Relaxed structures from a DFT study of interstitial Pt in MgZn7Se8 (F-43m)

They can include metastable forms and reference structures, such as a clean host or a free molecule. Learned potentials proposed many of the starting structures, and made any amorphous part.

A periodic cell (Mg8PtSe64Zn56, charge +1, net moment 1 μB), relaxed in r2SCAN:
129
Lattice="-11.4043 0 11.4043 0 11.4043 11.4043 -11.4043 11.4043 0" pbc="T T T"
Zn -2.863 2.936 0.111
Zn -8.466 8.545 0.111
Mg -11.418 11.38 0.166
Zn -5.673 2.88 2.838
Zn -8.524 5.736 2.834
Zn -11.398 8.55 2.9
Zn -14.257 11.409 2.9
Zn -8.541 11.426 2.903
Zn -11.386 14.266 2.901
Se -4.262 4.284 4.286
Se -7.117 7.141 4.286
Se -9.969 9.986 4.299
Se -12.821 12.836 4.299
Zn -8.37 3.041 5.584
Mg -11.382 5.711 5.719
Zn -5.668 5.737 5.706
Zn -2.872 8.534 5.683
Zn -14.246 8.56 5.722
Zn -8.54 8.568 5.716
Mg -17.089 11.421 5.721
Zn -11.394 11.414 5.728
Mg -5.699 11.401 5.71
Zn -14.243 14.268 5.716
Zn -8.543 14.266 5.733
Mg -11.404 17.105 5.711
Se -4.267 7.136 7.147
Se -12.822 9.983 7.143
Se -9.968 12.839 7.149
Se -7.08 4.323 7.17
Se -9.937 7.176 7.169
Se -7.153 9.953 7.175
Se -15.63 12.869 7.171
Se -12.855 15.653 7.175
Zn -0.055 8.507 8.533
Zn -2.892 11.357 8.532
Zn -14.256 5.73 8.568
Zn -8.537 5.761 8.567
Zn -17.078 8.551 8.573
Zn -11.393 8.57 8.564
Zn -5.705 8.558 8.562
Zn -14.236 11.416 8.565
Zn -8.545 11.411 8.566
Zn -17.05 14.272 8.566
Zn -11.398 14.264 8.567
Zn -5.697 14.252 8.571
Zn -14.252 17.103 8.561
Zn -8.556 17.112 8.573
Zn -11.493 3.061 8.679
Zn -19.733 11.317 8.669
Se -9.948 4.343 10.022
Se -12.823 7.14 9.985
Se -7.144 7.176 9.971
Se -15.665 9.983 9.985
Se -9.935 9.954 9.957
Se -4.282 9.964 9.997
Se -7.118 12.836 9.994
Se -18.46 12.858 10.024
Se -12.851 12.871 9.959
Se -15.631 15.662 9.969
Se -9.969 15.687 9.995
Se -12.846 18.521 9.999
Mg -17.092 5.711 11.401
Zn -11.39 5.764 11.431
Zn -14.248 8.561 11.411
Zn -8.542 8.576 11.415
Zn -17.043 11.42 11.431
Mg -11.395 11.409 11.412
Zn -5.698 11.411 11.41
Zn -19.968 14.246 11.41
Zn -14.232 14.267 11.414
Zn -8.542 14.265 11.415
Mg -17.106 17.104 11.423
Zn -11.395 17.112 11.411
Zn -14.267 19.949 11.426
Se -9.954 7.144 12.848
Se -7.112 9.99 12.846
Se -4.254 12.827 12.842
Se -15.664 12.857 12.848
Se -12.819 15.698 12.845
Se -9.976 18.555 12.839
Se -12.787 4.304 12.864
Se -15.641 7.165 12.861
Se -12.859 9.948 12.862
Se -18.5 10.02 12.865
Se -21.332 12.879 12.91
Se -9.934 12.872 12.87
Se -18.571 15.643 12.867
Se -7.144 15.661 12.86
Se -15.654 18.561 12.886
Se -12.899 21.311 12.934
Zn -11.416 8.54 14.238
Zn -14.271 11.395 14.234
Zn -8.548 11.416 14.249
Zn -11.393 14.265 14.245
Zn -14.257 5.722 14.27
Zn -17.088 8.552 14.268
Zn -17.112 14.269 14.266
Zn -19.948 17.104 14.265
Zn -14.253 17.115 14.273
Zn -17.104 19.962 14.273
Se -15.646 9.952 15.648
Se -9.968 9.95 15.646
Se -12.863 12.844 15.636
Se -7.121 12.87 15.63
Se -9.934 15.69 15.618
Se -12.854 7.16 15.652
Se -18.549 12.88 15.678
Se -21.331 15.659 15.675
Se -15.681 15.686 15.694
Se -18.529 18.53 15.694
Se -12.86 18.557 15.679
Se -15.652 21.348 15.677
Zn -11.483 11.333 16.975
Zn -8.575 8.535 17.098
Zn -14.274 14.236 17.096
Zn -17.106 17.11 17.121
Se -9.978 12.902 18.144
Se -12.852 9.956 18.502
Se -15.677 18.534 18.548
Se -15.646 12.86 18.577
Se -18.52 15.692 18.566
Se -12.886 15.661 18.557
Se -21.352 18.565 18.579
Se -18.545 21.321 18.555
Pt -10.7 12.081 20.208
Se -12.902 12.769 21.417
Se -15.615 15.636 21.361
Se -18.572 18.593 21.366
Se -21.439 21.294 21.415

A periodic cell (Mg8PtSe64Zn56, charge +1, net moment 1 μB), relaxed in r2SCAN:
129
Lattice="-11.4043 0 11.4043 0 11.4043 11.4043 -11.4043 11.4043 0" pbc="T T T"
Zn -2.844 2.84 0.008
Mg -5.669 5.677 0.018
Zn -2.849 0 2.847
Zn -2.846 5.669 2.837
Zn -5.686 8.533 2.856
Zn -11.387 14.248 2.859
Se -4.275 4.249 4.263
Se -7.141 7.122 4.263
Se -9.977 9.971 4.262
Se -12.822 12.815 4.266
Zn -5.766 5.63 5.64
Zn -2.901 8.475 5.639
Mg -5.673 0.009 5.684
Mg -0.013 5.731 5.738
Zn -8.572 8.543 5.693
Zn -14.245 8.552 5.696
Zn -11.404 11.393 5.696
Mg -5.718 11.4 5.698
Zn -14.254 14.229 5.684
Se -7.142 4.251 7.128
Se -4.388 7.104 7.102
Se -7.187 9.948 7.146
Se -12.824 9.969 7.124
Se -9.977 12.824 7.112
Se -12.862 15.622 7.144
Se -9.952 7.152 7.156
Se -15.633 12.856 7.162
Pt -1.81 8.171 8.168
Zn -5.694 2.841 8.536
Zn -2.909 5.637 8.474
Zn -8.573 5.689 8.541
Zn -19.853 11.439 8.531
Zn -8.567 11.406 8.549
Zn -11.406 14.232 8.537
Zn -14.244 5.69 8.559
Zn -17.057 8.548 8.551
Zn -11.404 8.547 8.552
Zn -5.772 8.566 8.564
Zn -14.241 11.396 8.553
Zn -2.956 11.492 8.584
Zn -5.709 14.266 8.565
Se -7.185 7.141 9.945
Se -9.948 9.94 9.94
Se -12.853 12.859 9.944
Se -15.66 15.639 9.939
Se -9.931 15.652 9.938
Se -9.98 4.254 9.972
Se -12.823 7.116 9.978
Se -15.652 9.969 9.985
Se -4.32 9.982 9.977
Se -18.492 12.841 9.997
Se -7.133 12.824 9.969
Se -12.993 18.362 10.208
Zn -11.409 5.685 11.396
Mg -5.721 5.694 11.402
Zn -19.848 8.53 11.442
Zn -14.239 8.536 11.413
Zn -8.571 8.543 11.398
Zn -17.066 11.401 11.409
Mg -11.401 11.396 11.402
Zn -5.729 11.412 11.41
Mg -0.018 11.393 11.398
Zn -19.963 14.246 11.405
Zn -8.536 14.236 11.408
Zn -14.238 14.258 11.39
Zn -2.957 8.596 11.485
Zn -11.257 17.008 11.451
Se -12.818 4.252 12.828
Se -9.982 7.107 12.822
Se -7.136 9.964 12.819
Se -15.655 12.836 12.834
Se -4.276 12.815 12.823
Se -12.814 15.683 12.82
Se -9.947 18.543 12.825
Se -15.631 7.148 12.872
Se -12.856 9.94 12.865
Se -18.487 9.987 12.855
Se -21.355 12.846 12.853
Se -9.945 12.86 12.856
Se -18.571 15.631 12.86
Se -7.158 15.637 12.859
Se -15.695 18.547 12.893
Se -12.866 21.339 12.857
Zn -8.567 5.682 14.246
Zn -11.408 8.535 14.232
Zn -8.537 11.41 14.228
Zn -5.706 14.236 14.241
Zn -11.39 14.261 14.244
Zn -14.245 17.118 14.25
Zn -5.713 8.568 14.262
Zn -19.956 11.405 14.251
Zn -14.24 11.398 14.254
Zn -17.104 14.252 14.251
Zn -8.548 17.091 14.251
Zn -11.406 19.954 14.255
Se -12.858 7.137 15.627
Se -15.653 9.942 15.645
Se -9.932 9.935 15.649
Se -18.566 12.86 15.636
Se -7.159 12.851 15.64
Se -9.942 15.642 15.643
Se -18.496 18.496 15.646
Se -12.853 18.56 15.64
Se -15.636 21.343 15.639
Se -12.812 12.83 15.673
Se -21.366 15.658 15.663
Se -15.656 15.668 15.659
Zn -11.255 11.461 16.993
Zn -19.836 19.968 17.048
Zn -8.551 14.246 17.088
Zn -19.962 14.253 17.089
Zn -14.246 14.262 17.101
Zn -17.067 17.099 17.093
Mg -11.403 17.098 17.102
Se -12.986 10.212 18.361
Se -9.949 12.819 18.544
Se -15.692 12.902 18.539
Se -18.491 15.651 18.5
Se -21.143 18.48 18.482
Se -15.655 18.518 18.526
Se -12.856 15.637 18.562
Se -18.511 21.347 18.559
Zn -22.27 19.958 19.932
Zn -11.409 14.25 19.952
Zn -19.832 17.055 19.97
Se -12.865 12.85 21.341
Se -15.632 15.632 21.352
Se -18.505 18.553 21.358
Se -21.204 21.412 21.42

A periodic cell (Mg4PtSe32Zn28, charge +3, net moment 1 μB), relaxed in HSE06:
65
Lattice="0 11.4043 0 -11.4043 0 0 0 0 11.4043" pbc="T T T"
Mg -5.721 5.728 0.034
Se -4.088 1.44 1.415
Pt -1.426 1.438 1.387
Se -1.433 4.087 1.426
Se -7.179 4.203 1.442
Se -10.002 7.133 1.414
Se -7.136 9.997 1.42
Se -1.433 10.2 1.432
Se -10.193 1.45 1.452
Se -4.2 7.182 1.451
Zn -8.53 5.729 2.822
Zn -5.736 8.523 2.832
Zn -5.695 2.912 2.888
Zn -2.923 5.689 2.898
Zn -11.341 8.595 2.87
Zn -8.594 11.328 2.881
Zn -2.943 11.325 3.127
Zn -11.34 2.937 3.158
Se -7.185 1.457 4.157
Se -1.456 7.184 4.155
Se -9.868 4.323 4.318
Se -4.287 4.278 4.311
Se -7.125 7.119 4.265
Se -4.321 9.869 4.32
Se -9.976 9.967 4.319
Se -1.437 1.423 4.401
Mg -5.743 0.039 5.691
Zn -8.512 2.83 5.716
Zn -5.723 5.717 5.723
Mg -0.028 5.755 5.687
Zn -8.526 8.526 5.72
Zn -2.833 8.506 5.716
Zn -2.916 2.912 5.803
Zn -11.351 11.342 5.799
Se -9.943 1.421 7.14
Se -7.125 4.265 7.117
Se -9.937 7.136 7.137
Se -4.267 7.125 7.116
Se -7.129 9.943 7.129
Se -1.421 9.939 7.148
Se -4.27 1.452 7.187
Se -1.446 4.277 7.17
Zn -11.343 2.903 8.501
Zn -8.523 5.714 8.524
Zn -2.824 5.768 8.542
Zn -11.396 8.472 8.536
Zn -5.717 8.525 8.522
Zn -2.902 11.336 8.507
Zn -8.475 11.398 8.524
Zn -5.772 2.829 8.552
Se -4.337 4.347 9.844
Se -9.816 9.825 9.823
Se -1.45 1.46 9.906
Se -9.964 4.295 9.942
Se -7.136 7.139 9.935
Se -4.294 9.966 9.95
Se -7.138 1.42 10.044
Se -1.417 7.134 10.045
Zn -2.986 2.972 11.137
Mg -11.25 11.271 11.107
Zn -8.613 2.883 11.37
Zn -11.359 5.667 11.378
Zn -8.508 8.5 11.402
Zn -2.886 8.601 11.366
Zn -5.688 11.348 11.374

A periodic cell (Mg4PtSe32Zn28, charge +2, net moment 2 μB), relaxed in HSE06:
65
Lattice="0 11.4043 0 -11.4043 0 0 0 0 11.4043" pbc="T T T"
Se -4.254 1.453 1.288
Se -9.92 1.469 1.427
Se -7.166 4.305 1.395
Se -1.387 4.316 1.383
Se -9.963 7.143 1.405
Se -4.233 7.187 1.427
Se -1.397 9.94 1.395
Se -7.16 9.947 1.462
Zn -8.586 0.001 2.841
Zn -11.31 2.934 2.765
Zn -5.936 2.872 2.827
Zn -8.559 5.732 2.835
Zn -2.77 5.795 2.765
Zn -11.374 8.546 2.836
Zn -5.703 8.52 2.84
Zn -2.831 11.166 2.827
Pt -3.41 2.284 3.415
Se -1.285 1.45 4.249
Se -9.92 4.271 4.23
Se -4.254 4.411 4.246
Se -1.432 7.185 4.229
Se -7.209 1.444 4.255
Se -7.128 7.125 4.267
Se -4.259 9.896 4.256
Se -9.981 9.978 4.267
Mg -5.66 0.043 5.657
Zn -8.587 2.857 5.698
Mg -11.362 5.745 5.665
Zn -2.845 8.519 5.699
Zn -8.531 8.575 5.71
Zn -5.851 5.778 5.849
Zn -11.327 11.253 5.85
Zn -2.832 2.873 5.937
Se -9.981 1.432 7.126
Se -4.27 7.125 7.126
Se -9.926 7.181 7.145
Se -7.12 9.987 7.117
Se -4.259 1.444 7.207
Se -7.161 4.237 7.157
Se -1.397 4.305 7.164
Se -1.466 9.946 7.157
Zn -5.714 8.574 8.529
Zn -8.532 11.393 8.529
Zn -2.844 0 8.584
Zn -11.374 2.864 8.557
Zn -5.703 2.859 8.584
Zn -8.558 5.728 8.553
Zn -2.837 5.733 8.557
Zn -11.379 8.549 8.554
Se -1.432 1.469 9.918
Se -4.233 4.272 9.917
Se -7.149 7.181 9.922
Se -9.926 9.958 9.922
Se -7.128 1.432 9.979
Se -9.962 4.293 9.96
Se -1.408 7.143 9.96
Se -4.27 9.977 9.978
Zn -2.77 2.933 11.308
Zn -5.851 11.254 11.325
Mg -11.362 0.034 11.358
Zn -8.559 2.864 11.372
Zn -11.372 5.734 11.369
Mg -5.669 5.745 11.358
Zn -8.558 8.55 11.375
Zn -2.837 8.547 11.371

A periodic cell (Mg4PtSe32Zn28, charge +1, net moment 1 μB), relaxed in HSE06:
65
Lattice="0 11.4043 0 -11.4043 0 0 0 0 11.4043" pbc="T T T"
Mg -0.047 0.06 0.052
Se -1.615 4.52 1.252
Se -9.795 1.406 1.402
Se -4.38 1.407 1.424
Se -9.985 7.132 1.433
Se -4.304 7.216 1.444
Se -7.139 9.952 1.409
Se -7.157 4.276 1.451
Se -1.475 9.938 1.451
Pt -1.895 2.498 2.443
Zn -8.51 5.754 2.841
Zn -0.033 8.543 2.844
Zn -2.938 11.306 2.818
Zn -10.945 2.828 2.911
Zn -5.758 2.876 2.878
Zn -2.98 5.798 2.896
Zn -5.744 8.564 2.863
Zn -8.487 11.361 2.871
Se -1.485 7.166 4.243
Se -9.963 9.951 4.243
Se -7.168 1.458 4.27
Se -9.851 4.333 4.333
Se -4.329 4.299 4.294
Se -7.134 7.153 4.297
Se -4.296 9.934 4.271
Se -1.594 1.277 4.478
Mg -5.729 0 5.732
Zn -5.731 5.726 5.728
Mg -0.051 5.722 5.716
Zn -8.573 8.542 5.724
Zn -2.87 8.552 5.712
Zn -8.51 2.845 5.764
Zn -2.964 2.892 5.782
Zn -11.288 11.302 5.76
Se -9.981 1.435 7.136
Se -4.288 7.138 7.138
Se -1.437 9.982 7.119
Se -4.298 1.45 7.201
Se -1.482 4.249 7.161
Se -7.133 4.302 7.155
Se -9.988 7.169 7.166
Se -7.195 9.949 7.17
Zn -0.033 2.847 8.541
Zn -8.578 5.724 8.545
Zn -5.733 8.552 8.549
Zn -2.868 11.394 8.543
Zn -5.739 2.858 8.562
Zn -2.866 5.71 8.554
Zn -0.019 8.576 8.569
Zn -8.587 11.388 8.575
Se -1.48 1.452 9.928
Se -9.965 4.247 9.949
Se -4.29 4.268 9.936
Se -7.198 7.176 9.942
Se -7.13 1.413 9.956
Se -1.437 7.132 9.973
Se -10.006 9.982 9.98
Se -4.278 9.964 9.958
Zn -2.958 2.79 11.307
Zn -11.293 5.762 11.297
Zn -5.753 11.339 11.348
Zn -8.484 2.876 11.365
Mg -5.727 5.742 11.395
Zn -8.596 8.567 11.389
Zn -2.864 8.552 11.395

A periodic cell (Mg4PtSe32Zn28), relaxed in HSE06:
65
Lattice="0 11.4043 0 -11.4043 0 0 0 0 11.4043" pbc="T T T"
Mg -0.071 0.118 0.109
Se -1.606 4.507 1.218
Se -9.794 1.443 1.443
Se -4.41 1.406 1.409
Se -9.991 7.13 1.421
Se -7.142 9.95 1.403
Se -1.482 9.926 1.446
Se -7.155 4.284 1.451
Se -4.3 7.203 1.451
Pt -1.874 2.443 2.447
Zn -8.517 5.757 2.836
Zn -0.035 8.538 2.841
Zn -2.921 11.361 2.797
Zn -5.743 2.873 2.872
Zn -2.923 5.748 2.855
Zn -5.739 8.561 2.858
Zn -8.485 11.37 2.864
Zn -11.007 2.882 2.95
Se -1.486 7.164 4.246
Se -9.956 9.947 4.239
Se -4.295 9.935 4.245
Se -7.158 1.457 4.276
Se -4.309 4.295 4.287
Se -7.132 7.149 4.295
Se -9.831 4.35 4.356
Se -1.612 1.214 4.514
Zn -2.921 2.865 5.747
Zn -5.715 5.715 5.714
Mg -0.045 5.732 5.725
Zn -8.569 8.543 5.722
Zn -2.877 8.567 5.696
Zn -11.315 11.315 5.726
Mg -5.71 11.395 5.725
Zn -8.51 2.836 5.767
Se -9.986 1.426 7.13
Se -7.131 4.303 7.148
Se -4.287 7.139 7.131
Se -1.435 9.972 7.123
Se -4.298 1.458 7.196
Se -1.483 4.254 7.16
Se -9.985 7.185 7.181
Se -7.196 9.955 7.172
Zn -0.036 2.843 8.537
Zn -8.574 5.722 8.544
Zn -5.731 8.549 8.544
Zn -2.869 11.396 8.532
Zn -5.737 2.86 8.561
Zn -2.876 5.7 8.564
Zn -0.029 8.593 8.589
Zn -8.605 11.387 8.581
Se -7.14 1.414 9.948
Se -1.489 1.454 9.921
Se -9.96 4.245 9.944
Se -4.297 4.253 9.93
Se -7.2 7.181 9.946
Se -1.435 7.131 9.965
Se -10.029 10.011 10.01
Se -4.281 9.962 9.954
Zn -11.324 5.724 11.315
Zn -5.754 11.348 11.346
Zn -2.927 2.805 11.361
Zn -8.488 2.87 11.375
Mg -5.713 5.737 11.386
Zn -2.867 8.537 11.393
Zn -8.61 8.577 11.389

A periodic cell (Mg4PtSe32Zn28, charge +4), relaxed in HSE06:
65
Lattice="0 11.4043 0 -11.4043 0 0 0 0 11.4043" pbc="T T T"
Mg -5.733 5.736 0.04
Se -4.112 1.437 1.421
Pt -1.423 1.429 1.421
Se -1.431 4.116 1.429
Se -7.182 4.197 1.444
Se -10.003 7.136 1.411
Se -7.138 9.998 1.414
Se -1.443 10.177 1.441
Se -10.17 1.458 1.46
Se -4.197 7.185 1.452
Zn -8.516 5.746 2.817
Zn -5.75 8.515 2.827
Zn -5.732 2.918 2.921
Zn -2.927 5.728 2.926
Zn -11.33 8.56 2.898
Zn -8.559 11.319 2.905
Zn -11.227 3.066 3.072
Zn -3.059 11.221 3.058
Se -1.422 1.437 4.11
Se -7.19 1.455 4.198
Se -1.453 7.185 4.196
Se -4.297 4.293 4.296
Se -7.12 7.119 4.263
Se -9.956 9.951 4.308
Se -9.83 4.37 4.355
Se -4.361 9.835 4.36
Mg -5.731 0.051 5.731
Zn -2.921 2.917 5.729
Zn -5.728 5.72 5.726
Mg -0.041 5.737 5.732
Zn -8.516 8.515 5.723
Zn -2.829 8.515 5.749
Zn -11.345 11.338 5.722
Zn -8.527 2.828 5.75
Se -10.005 1.42 7.136
Se -7.12 4.263 7.119
Se -9.935 7.136 7.135
Se -4.266 7.118 7.118
Se -7.13 9.939 7.128
Se -1.416 9.999 7.136
Se -4.197 1.456 7.189
Se -1.445 4.196 7.18
Zn -5.752 2.828 8.524
Zn -8.515 5.72 8.514
Zn -2.819 5.746 8.513
Zn -11.394 8.492 8.502
Zn -5.725 8.514 8.514
Zn -8.492 11.398 8.49
Zn -11.339 2.89 8.58
Zn -2.905 11.32 8.558
Se -4.357 4.37 9.827
Se -9.799 9.81 9.797
Se -9.951 4.309 9.95
Se -7.137 7.136 9.934
Se -7.138 1.42 10.001
Se -1.412 7.135 10.001
Se -4.31 9.951 9.954
Se -1.461 1.458 10.168
Zn -3.074 3.066 11.225
Mg -11.176 11.194 11.175
Zn -8.58 2.89 11.338
Zn -11.351 5.7 11.349
Zn -2.9 8.56 11.328
Zn -5.725 11.337 11.341
Zn -8.505 8.492 11.392

A periodic cell (Mg4PtSe32Zn28, charge -2), relaxed in HSE06:
65
Lattice="0 11.4043 0 -11.4043 0 0 0 0 11.4043" pbc="T T T"
Mg -0.49 0.477 0.486
Se -9.696 1.39 1.436
Se -4.55 1.445 1.358
Se -7.167 4.295 1.447
Se -1.449 4.554 1.449
Se -9.915 7.113 1.41
Se -1.375 9.657 1.371
Se -7.132 9.903 1.412
Se -4.311 7.164 1.456
Pt -1.931 2.077 1.927
Zn -2.682 11.303 2.679
Zn -11.194 2.756 2.836
Zn -5.774 2.851 2.842
Zn -8.523 5.728 2.851
Zn -2.884 5.783 2.881
Zn -11.356 8.447 2.871
Zn -5.69 8.573 2.865
Zn -8.459 11.337 2.88
Se -4.191 9.994 4.187
Se -7.157 1.449 4.297
Se -9.907 4.271 4.256
Se -4.275 4.258 4.271
Se -7.108 7.143 4.296
Se -1.46 7.165 4.308
Se -9.965 9.955 4.284
Se -1.361 1.447 4.543
Zn -8.544 2.851 5.716
Mg -11.39 5.71 5.712
Zn -5.687 5.677 5.683
Zn -8.554 8.544 5.721
Zn -2.869 8.573 5.686
Mg -5.688 11.374 5.684
Zn -2.846 2.85 5.768
Zn -11.371 11.367 5.788
Se -9.91 1.413 7.135
Se -7.132 4.299 7.128
Se -4.299 7.142 7.105
Se -1.415 9.904 7.126
Se -4.3 1.449 7.153
Se -1.451 4.294 7.163
Se -9.953 7.18 7.193
Se -7.174 9.952 7.17
Zn -11.376 2.848 8.477
Zn -5.72 2.852 8.539
Zn -2.854 5.726 8.52
Zn -5.725 8.543 8.549
Zn -2.885 11.334 8.455
Zn -8.569 5.701 8.566
Zn -11.363 8.625 8.642
Zn -8.628 11.344 8.622
Se -1.44 1.386 9.692
Se -7.14 1.413 9.903
Se -4.26 4.269 9.905
Se -1.415 7.113 9.911
Se -7.197 7.18 9.949
Se -9.979 4.258 9.975
Se -4.289 9.954 9.963
Se -10.1 10.099 10.096
Zn -2.844 2.747 11.189
Zn -8.478 2.848 11.371
Zn -11.391 5.74 11.386
Mg -5.715 5.71 11.386
Zn -2.875 8.448 11.353
Zn -8.645 8.624 11.358
Zn -5.796 11.367 11.366

A periodic cell (Mg4PtSe32Zn28, charge -1, net moment 1 μB), relaxed in HSE06:
65
Lattice="0 11.4043 0 -11.4043 0 0 0 0 11.4043" pbc="T T T"
Mg -0.411 0.424 0.407
Se -4.468 1.389 1.389
Se -7.151 4.276 1.45
Se -1.404 4.481 1.402
Se -9.933 7.117 1.404
Se -1.439 9.757 1.435
Se -7.121 9.926 1.403
Se -9.75 1.444 1.461
Se -4.279 7.159 1.454
Pt -1.974 2.047 1.97
Zn -5.736 2.846 2.844
Zn -8.533 5.714 2.842
Zn -5.709 8.545 2.85
Zn -2.811 11.261 2.807
Zn -11.215 2.82 2.867
Zn -2.857 5.741 2.853
Zn -11.367 8.475 2.855
Zn -8.47 11.356 2.862
Se -7.153 1.456 4.276
Se -9.913 4.284 4.281
Se -4.26 4.259 4.256
Se -7.117 7.125 4.288
Se -1.458 7.159 4.274
Se -9.944 9.945 4.258
Se -4.26 9.94 4.255
Se -1.393 1.389 4.463
Zn -8.54 2.845 5.716
Zn -2.849 2.846 5.733
Mg -11.396 5.735 5.725
Zn -5.681 5.676 5.676
Zn -8.543 8.538 5.72
Zn -2.855 8.546 5.703
Zn -11.34 11.335 5.743
Mg -5.721 11.39 5.717
Se -9.933 1.408 7.12
Se -7.124 4.293 7.12
Se -1.453 4.275 7.147
Se -4.291 7.125 7.112
Se -1.408 9.926 7.117
Se -4.279 1.456 7.15
Se -9.955 7.198 7.2
Se -7.194 9.954 7.19
Zn -5.72 2.846 8.537
Zn -11.373 2.854 8.478
Zn -8.549 5.715 8.545
Zn -2.846 5.714 8.529
Zn -5.724 8.538 8.539
Zn -2.865 11.355 8.466
Zn -11.368 8.637 8.643
Zn -8.639 11.357 8.634
Se -1.464 1.443 9.745
Se -7.125 1.408 9.928
Se -9.95 4.254 9.947
Se -4.284 4.284 9.91
Se -1.409 7.118 9.929
Se -7.205 7.198 9.95
Se -4.263 9.944 9.94
Se -10.118 10.116 10.114
Zn -2.87 2.819 11.211
Zn -11.345 5.729 11.34
Zn -5.747 11.335 11.335
Zn -8.482 2.854 11.37
Mg -5.73 5.735 11.391
Zn -2.859 8.476 11.364
Zn -8.647 8.636 11.363

A periodic cell (Mg4PtSe32Zn28, charge +2), relaxed in HSE06:
65
Lattice="0 11.4043 0 -11.4043 0 0 0 0 11.4043" pbc="T T T"
Zn -8.597 2.837 0.065
Mg -5.673 5.657 0.103
Se -7.12 9.977 1.312
Se -4.207 1.369 1.376
Se -10.014 7.179 1.384
Se -9.937 1.411 1.472
Se -1.421 4.282 1.457
Se -4.245 7.199 1.453
Se -1.436 9.937 1.458
Se -7.147 4.23 1.719
Zn -11.348 2.842 2.809
Zn -2.925 5.706 2.816
Zn -5.607 8.733 2.775
Zn -8.634 11.206 2.782
Zn -2.749 0.027 2.855
Zn -5.692 2.431 2.886
Zn -8.53 6.086 2.875
Zn -0.08 8.503 2.875
Se -9.684 4.237 4.243
Se -4.104 9.957 4.238
Se -7.167 1.066 4.27
Se -1.411 1.538 4.288
Pt -7.1 4.25 4.293
Se -4.497 4.265 4.289
Se -1.453 7.022 4.262
Se -7.102 7.492 4.279
Se -10.092 9.961 4.286
Zn -0.066 0.015 5.706
Zn -8.537 2.464 5.734
Mg -11.3 5.658 5.722
Zn -5.699 6.077 5.707
Zn -2.764 8.521 5.694
Zn -2.9 2.843 5.765
Zn -8.613 8.72 5.788
Mg -5.61 11.21 5.793
Se -7.108 4.276 6.901
Se -1.451 4.255 7.139
Se -1.419 9.974 7.138
Se -10.032 1.363 7.202
Se -4.243 1.412 7.164
Se -9.944 7.194 7.15
Se -4.216 7.192 7.182
Se -7.159 9.947 7.297
Zn -5.647 2.849 8.5
Zn -8.6 5.714 8.498
Zn -0.026 2.869 8.582
Zn -2.825 5.696 8.574
Zn -5.708 8.516 8.646
Zn -0.005 8.56 8.569
Zn -2.833 11.381 8.574
Zn -8.542 0.023 8.652
Se -4.261 4.256 9.944
Se -7.114 1.541 9.989
Se -1.456 1.456 9.956
Se -9.944 4.275 9.985
Se -7.14 7.023 9.958
Se -1.413 7.126 9.984
Se -9.941 9.932 9.959
Se -4.264 9.974 9.985
Zn -5.697 0.021 11.338
Zn -8.528 8.509 11.333
Zn -2.83 2.875 11.387
Zn -0.009 5.686 11.396
Zn -2.827 8.563 11.397
Mg -0.002 11.387 11.393

A periodic cell (Mg4PtSe32Zn28, charge +4), relaxed in DD-RSH-CAM with forces of up to 0.12 eV/Å left:
65
Lattice="0 11.4043 0 -11.4043 0 0 0 0 11.4043" pbc="T T T"
Mg -5.735 5.739 0.04
Se -4.089 1.435 1.421
Pt -1.424 1.428 1.422
Se -1.431 4.091 1.428
Se -7.171 4.201 1.437
Se -10.008 7.136 1.412
Se -4.201 7.175 1.445
Se -7.139 10.003 1.415
Se -1.437 10.195 1.436
Se -10.19 1.451 1.455
Zn -8.512 5.748 2.813
Zn -5.751 8.512 2.824
Zn -5.724 2.913 2.914
Zn -2.921 5.72 2.92
Zn -11.333 8.565 2.897
Zn -8.564 11.323 2.905
Zn -11.21 3.08 3.085
Zn -3.073 11.201 3.071
Se -1.422 1.434 4.086
Se -7.18 1.448 4.202
Se -1.446 7.175 4.2
Se -4.297 4.291 4.295
Se -7.12 7.119 4.264
Se -9.958 9.952 4.31
Se -9.823 4.389 4.374
Se -4.382 9.827 4.381
Mg -5.734 0.053 5.733
Zn -2.915 2.912 5.721
Zn -5.728 5.72 5.725
Mg -0.042 5.74 5.734
Zn -8.516 8.515 5.724
Zn -11.35 11.344 5.714
Zn -8.524 2.824 5.751
Zn -2.825 8.512 5.75
Se -10.01 1.419 7.136
Se -7.121 4.262 7.119
Se -9.943 7.13 7.13
Se -4.266 7.118 7.118
Se -7.124 9.947 7.122
Se -1.417 10.004 7.137
Se -4.201 1.448 7.179
Se -1.438 4.2 7.169
Zn -5.753 2.824 8.522
Zn -8.516 5.72 8.515
Zn -2.815 5.748 8.509
Zn -11.397 8.492 8.501
Zn -5.726 8.515 8.515
Zn -8.491 11.402 8.488
Zn -11.342 2.891 8.581
Zn -2.905 11.323 8.563
Se -4.376 4.39 9.82
Se -9.799 9.811 9.797
Se -7.131 7.13 9.943
Se -7.138 1.419 10.007
Se -9.953 4.31 9.952
Se -1.413 7.135 10.006
Se -4.312 9.952 9.956
Se -1.456 1.452 10.189
Zn -3.088 3.08 11.208
Mg -11.169 11.188 11.168
Zn -8.581 2.891 11.34
Zn -2.899 8.564 11.331
Zn -5.718 11.343 11.347
Zn -11.355 5.697 11.353
Zn -8.503 8.492 11.396
